First-principles data

We ran ωB97M-V//ωB97X-D3(BJ) on the gas-phase dissociative ionization e⁻ + In(hmds) → In⁺ + hmds + 2 e⁻ (hmds: bis(trimethylsilyl)amido) (remark: not checked against measurements) and found that its Eth (thermochemical, 0 K) is 9.26 eV.
When dissociative electron ionisation of an isolated NiOBr molecule into NiO⁺, atomic bromine and 2 outgoing electrons is calculated with ωB97M-V//ωB97X-D3(BJ) (remark: not checked against measurements), the Eth (thermochemical, 0 K) is 12.01 eV.
When the gas-phase dissociative ionization e⁻ + TeHPh → TeH⁺ + Ph + 2 e⁻ is calculated with CCSD(T)//ωB97X-D3(BJ) (remark: not checked against measurements), the Eth (thermochemical, 0 K) is 11.68 eV.
When the gas-phase dissociative electron attachment e⁻ + Mo(NtBu)F2 → MoF2 + NtBu⁻ is calculated with B2GP-PLYP-D3(BJ)//ωB97X-D3(BJ) (remark: not checked against measurements), the Eth (thermochemical, 0 K) is 4.93 eV.
When Cl⁻ formation from gaseous AuCl(PH3) by electron-induced ion-pair dissociation, leaving Au(PH3)⁺ is calculated with r2SCAN-D4//ωB97X-D3(BJ) (remark: not checked against measurements), the Eth (thermochemical, 0 K) is 7.62 eV.
When the gas-phase dissociative electron attachment e⁻ + GeHMe2 → GeMe2⁻ + H is calculated with r2SCAN-D4//ωB97X-D3(BJ) (remark: not checked against measurements), the Eth (thermochemical, 0 K) is 1.74 eV.
We ran B2GP-PLYP-D3(BJ)//ωB97X-D3(BJ) on the gas-phase dissociative ionization e⁻ + InMe(NCO) → InMe⁺ + NCO + 2 e⁻ (remark: not checked against measurements) and found that its Eth (thermochemical, 0 K) is 10.02 eV.
When the SH⁺ + AsCl2 + 2e⁻ fragmentation channel of gas-phase AsCl2(SH) under electron impact is calculated with ωB97M-V//ωB97X-D3(BJ) (remark: not checked against measurements), the Eth (thermochemical, 0 K) is 12.85 eV.
We ran B2GP-PLYP-D3(BJ)//ωB97X-D3(BJ) on the gas-phase dissociative ionization e⁻ + GeH2Br → GeH2⁺ (as loosely held pieces) + Br + 2 e⁻ (remark: not checked against measurements) and found that its Eth (thermochemical, 0 K) is 11.23 eV.
When the SnCl2(OCH2CF3) + Cl⁻ channel of DEA to gaseous SnCl3(OCH2CF3) is calculated with r2SCAN-D4//ωB97X-D3(BJ) (remark: not checked against measurements), the Eth (thermochemical, 0 K) is -0.14 eV.
We ran CCSD(T)//ωB97X-D3(BJ) on the gas-phase dissociative ionization e⁻ + Al(iBu)Cl2 → Al(iBu)Cl + Cl⁺ + 2 e⁻ (remark: not checked against measurements) and found that its Eth (thermochemical, 0 K) is 18.00 eV.
When the gas-phase ion-pair formation e⁻ + GeCl3(dmp) → GeCl3⁻ + dmp⁺ (rearranged) + e⁻ (dmp: 3-dimethylaminopropyl) is calculated with ωB97M-V//ωB97X-D3(BJ) (remark: not checked against measurements), the Eth (thermochemical, 0 K) is 4.48 eV.
When the CF3CFCF2CF2CF3 + F⁻ channel of DEA to gaseous C5F12 (parent molecule: perfluoropentane) is calculated with ωB97M-V//ωB97X-D3(BJ) (remark: not checked against measurements), the Eth (thermochemical, 0 K) is 1.58 eV.
We ran PBE0-D3(BJ)//ωB97X-D3(BJ) on the gas-phase ion-pair formation e⁻ + PbOCl2 → PbOCl⁺ (rearranged) + Cl⁻ + e⁻ (remark: not checked against measurements) and found that its Eth (thermochemical, 0 K) is 6.48 eV.
When the gas-phase dissociative ionization e⁻ + n-C4F9 → 1-C4F8 + F⁺ + 2 e⁻ (parent molecule: nonafluorobutyl radical) is calculated with B2GP-PLYP-D3(BJ)//ωB97X-D3(BJ) (remark: not checked against measurements), the Eth (thermochemical, 0 K) is 19.76 eV.
We ran B2GP-PLYP-D3(BJ)//ωB97X-D3(BJ) on the gas-phase reaction e + AlCl(OH) → Al(OH) + Cl⁺ + 2e (remark: not checked against measurements) and found that its Eth (thermochemical, 0 K) is 15.88 eV.
When the gas-phase dissociative ionization e⁻ + SnCl3(NHMe) → SnCl2(NHMe) + Cl⁺ + 2 e⁻ is calculated with r2SCAN-D4//ωB97X-D3(BJ) (remark: not checked against measurements), the Eth (thermochemical, 0 K) is 16.39 eV.
We ran PBE0-D3(BJ)//ωB97X-D3(BJ) on the gas-phase ion-pair formation e⁻ + HfCl4(NHMe2) → HfCl3(NHMe2)⁺ + Cl⁻ + e⁻ (remark: not checked against measurements) and found that its Eth (thermochemical, 0 K) is 7.07 eV.
We ran B2GP-PLYP-D3(BJ)//ωB97X-D3(BJ) on the gas-phase reaction e + AlBr3(CO) → AlBr2(CO) + Br⁺ + 2e (remark: not checked against measurements) and found that its Eth (thermochemical, 0 K) is 15.98 eV.
When the gas-phase dissociative electron attachment e⁻ + CFBrI → CFI⁻ + Br is calculated with r2SCAN-D4//ωB97X-D3(BJ) (remark: not checked against measurements), the Eth (thermochemical, 0 K) is 0.53 eV.
We ran r2SCAN-D4//ωB97X-D3(BJ) on the gas-phase dissociative ionization e⁻ + Si(NEt2)(OMe)3 → Si(OMe)3 + NEt2⁺ (rearranged) + 2 e⁻ (remark: not checked against measurements) and found that its Eth (thermochemical, 0 K) is 9.22 eV.
We ran PBE0-D3(BJ)//ωB97X-D3(BJ) on O⁻ formation from gaseous Al(O)H by electron-induced ion-pair dissociation, leaving AlH⁺ (remark: not checked against measurements) and found that its Eth (thermochemical, 0 K) is 11.78 eV.
When loss of a neutral Ni atom on electron ionization of gaseous Ni(PH3) to leave PH3⁺ and 2 free electrons is calculated with PBE0-D3(BJ)//ωB97X-D3(BJ) (remark: not checked against measurements; the double hybrid and the other functionals disagree), the Eth (thermochemical, 0 K) is 10.43 eV.
We ran ωB97M-V//ωB97X-D3(BJ) on the gas-phase dissociative electron attachment e⁻ + Zr(iPr)(OMe)3 → Zr(iPr)(OMe)2⁻ + OCH3 (remark: not checked against measurements) and found that its Eth (thermochemical, 0 K) is 4.77 eV.